Computed values

Q: What does HSE06+D3 give for C3Cl3N3 (C2/c) (at 8 GPa)?
A: The calculated E_gap is 4.68 eV.

Q: What does DFT (r2SCAN) give for NiZr₂AsP (P6₃/mmc)?
A: The calculated E_gap is 0.00 eV.

Task: estimate the SG4 result for Mg₂YIn₃ intermetallic (Cmmm).
Answer: D(E) averaged from about 0.2 eV below to about 0.2 eV above E_F 0.415 states/eV per atom

Task: estimate the vdW-DF-cx result for vanadium(II) selenide (Cmcm).
Answer: magnetic moment per atom 0.00 μB per atom

Task: estimate the SevenNet-0 (machine-learned potential) result for AlY₂BN₄ (P6̄m2).
Answer: E_f -0.57 eV per atom

Task: estimate the HISS result for FePt₂Ni intermetallic (P4/mmm) (biaxially strained by +1.5% in the (001) plane).
Answer: calculated E_gap 0.00 eV

Q: What does DFT (r2SCAN) give for ordered Fe₃Si₀.₅Ge₀.₅ (P4/mmm) (ferromagnetic (100) planes stacked antiferromagnetically) (remark: doubtful: it includes the strain energy of another functional's geometry)?
A: The ΔE relative to the FM-initialized calculation is 198.8 meV per Fe atom.

Q: What does DFT (r2SCAN) give for TaW₇ intermetallic (P4/mmm)?
A: The length of lattice vector a is 4.505 angstrom, the unit-cell parameter c is 6.373 angstrom, the ρ is 18.84 g/cm3, the ⟨d_NN⟩ is 2.755 angstrom, the minimum first-shell coordination distance d_min of Ta is 2.768 angstrom and the longest Ta bond length in the first coordination shell is 2.768 angstrom.